Calculated properties

The (0 1 0) surface plane of Pd5Se (palladium selenide) (C2/m) (8.7 Å film) was studied in LDA (remark: doubtful: it includes the strain energy of another functional's geometry), where its γ_surf equals 1.53 J/m².
Within vdW-DF, a (1 1 0)-oriented intermetallic VRh surface (P4/mmm) (9.5 Å film) (remark: doubtful: it includes the strain energy of another functional's geometry) is found to have a γ_surf of 2.40 J/m².
a (11-20)-oriented Al3InP3Sb surface (R3m) (4.1 Å film) was studied in PBEsol, where its γ_surf equals 0.60 J/m².
Within PET-MAD-S 1.6 (machine-learned potential), the (1 1 1) surface plane of Fr2WBr6 (francium tungsten bromide) (Fm-3m) (18.5 Å film) is found to have a γ_surf of 0.13 J/m².
Within MACE-MPA-0 (machine-learned potential), the (0 1 0) surface plane of ScZrCoSi2 (scandium zirconium cobalt silicide) (C2/m) (7.7 Å film) is found to have a γ_surf of 2.06 J/m².
a (0 0 1)-oriented BaSiSe3 surface (C2/m) (21.3 Å film) was studied in vdW-DF3-opt1 (remark: doubtful: it includes the strain energy of another functional's geometry), where its γ_surf equals 0.26 J/m².
Within MACE-MPA-0 (machine-learned potential), a (1 0 0)-oriented intermetallic Mg4RhNi surface (I422) (12.4 Å film) is found to have a γ_surf of 1.25 J/m².
The (11-20) surface plane of RuO3 (ruthenium trioxide) (P6_322) (9.4 Å film) was studied in HSE06 (remark: doubtful: it includes the strain energy of another functional's geometry), where its γ_surf equals 0.19 J/m².
a (11-20)-oriented PbGeTeO6 surface (P312) (5.1 Å film) was studied in HSE06, where its γ_surf equals 0.69 J/m².
Within LDA, the (110) surface of RuNi2Cu (P4/mmm) (7.3 Å film) is found to have a γ_surf of 3.16 J/m².
Within PET-MAD-S 1.6 (machine-learned potential), the (11-20) surface of InGaAlAs3 (P3m1) (4.1 Å film) is found to have a γ_surf of 0.54 J/m².
a (1 0 0)-oriented intermetallic MnFe3Co surface (Imm2) (3.6 Å film) was studied in HISS (remark: doubtful: it includes the strain energy of another functional's geometry), where its γ_surf equals 1.14 J/m².
The (110) surface of NbVRu2 (P4/mmm) (6.2 Å film) was studied in HISS (remark: doubtful: it includes the strain energy of another functional's geometry), where its γ_surf equals 3.14 J/m².
Within PET-OMAD-S (machine-learned potential), the (100) surface of BaAu2SnSb (I-4m2) (9.4 Å film) is found to have a γ_surf of 0.62 J/m².
Within PET-OMAD-S (machine-learned potential), a (1 0 0)-oriented intermetallic Zr4PtZn surface (C2/m) (5.4 Å film) is found to have a γ_surf of 2.07 J/m².
Within HSE06, the (1 0 0) surface plane of Pd3In2As (palladium indium arsenide) (Cmc2_1) (17.4 Å film) (remark: doubtful: it includes the strain energy of another functional's geometry) is found to have a γ_surf of 0.90 J/m².